First-principles data

With DFT-r2SCAN, we obtain for YGa (Cmcm) an electron occupation of the 4d subshell per yttrium atom of 1.9, a centroid of the occupied Y 4d PDOS (EF = 0) of -1.55 eV, an electron occupation of the 4s subshell per gallium atom of 1.1, a centroid of the occupied Ga 4s PDOS (EF = 0) of -6.19 eV, an electron occupation of the 4p subshell per gallium atom of 2.5 and a centroid of the occupied Ga 4p PDOS (EF = 0) of -1.80 eV.
Calculations on C15H13Br3N2O3 (P-1, no. 2) with r2SCAN+rVV10 yield an electron occupation of the 2p subshell per carbon atom of 2.7, a barycentre of the filled part of the C 2p band referenced to the valence band edge Ev of -5.27 eV, an electron occupation of the 1s subshell per hydrogen atom of 0.6, a barycentre of the filled part of the H 1s band referenced to the valence band edge Ev of -6.15 eV, an electron occupation of the 2p subshell per oxygen atom of 4.6 and a barycentre of the filled part of the O 2p band referenced to the valence band edge Ev of -4.23 eV.
Calculations on ScAgIn (P-6m2, no. 187) with DFT-r2SCAN yield an electron occupation of the 3d subshell per scandium atom of 1.8, a centroid of the occupied Sc 3d PDOS (EF = 0) of -1.54 eV, an electron occupation of the 4d subshell per silver atom of 9.7, a centroid of the occupied Ag 4d PDOS (EF = 0) of -5.21 eV, an electron occupation of the 5s subshell per indium atom of 1.2 and a centroid of the occupied In 5s PDOS (EF = 0) of -6.00 eV.
Calculations on HfNbMoZn (P4mm, no. 99) with DFT-r2SCAN yield an electron occupation of the 5d subshell per hafnium atom of 3.2, a centroid of the occupied Hf 5d PDOS (EF = 0) of -1.94 eV, an electron occupation of the 4d subshell per niobium atom of 4.4, a centroid of the occupied Nb 4d PDOS (EF = 0) of -1.99 eV, an electron occupation of the 4d subshell per molybdenum atom of 5.4 and a centroid of the occupied Mo 4d PDOS (EF = 0) of -1.92 eV.
Calculations on TlCaUCl6 (P-31c) with r2SCAN+U yield an electron occupation of the 6s subshell per thallium atom of 2.0, a barycentre of the filled part of the Tl 6s band referenced to the valence band edge Ev of -5.11 eV, an electron occupation of the 6p subshell per thallium atom of 0.6, an electron occupation of the 6d subshell per uranium atom of 1.6, an electron occupation of the 5f subshell per uranium atom of 3.2 and a barycentre of the filled part of the U 5f band referenced to the valence band edge Ev of -0.07 eV.
With DFT-r2SCAN, we obtain for LaNi2Ga3 (Cmcm) an electron occupation of the 4s subshell per gallium atom of 1.1, a centroid of the occupied Ga 4s PDOS (EF = 0) of -7.05 eV, an electron occupation of the 4p subshell per gallium atom of 2.2 and a centroid of the occupied Ga 4p PDOS (EF = 0) of -3.42 eV.
With DFT-r2SCAN, we obtain for Ba6ZnRu2O12 (C2/m, no. 12) an electron occupation of the 2p subshell per oxygen atom of 5.2 and a barycentre of the filled part of the O 2p band referenced to the valence band edge Ev of -2.23 eV.
Calculations on Cu4AuBi (F-43m, no. 216) with DFT-r2SCAN yield an electron occupation of the 3d subshell per copper atom of 9.8, a centroid of the occupied Cu 3d PDOS (EF = 0) of -2.81 eV, an electron occupation of the 5d subshell per gold atom of 9.7, a centroid of the occupied Au 5d PDOS (EF = 0) of -4.65 eV, an electron occupation of the 6s subshell per bismuth atom of 1.9 and a centroid of the occupied Bi 6s PDOS (EF = 0) of -10.94 eV.